Crystal; Symmetry; Case; Functional; Calculated band gap [eV]; experiment
BeZnSe2; I-42d; (110) surface, t_film = 3.9 Å; HSE06@PBE; 4.0; -
HfTiO4; I4_1/a; -; r²SCAN; 3.6; HfTiO4 (orthorhombic, Pbcn): optical gap = 3.42 eV (film, annealed, indirect allowed transition, XPS Hf:Ti 0.38:0.62, optical absorption)